{"formula": "monoclinic AgAu7CuSn2", "sg": "Cm", "xc": "WC", "remark": "doubtful: it includes the strain energy of another functional's geometry", "E_mix (ref. Au8CuSn2 and Ag8CuSn2, both C2/m) [meV atom⁻¹]": -8.029}